DFT results

cubic perovskite RbTaO3 by r2SCAN+U, scaled to measurement → Mn⁴⁺ ²E emission energy (r2SCAN+U) 1.73 eV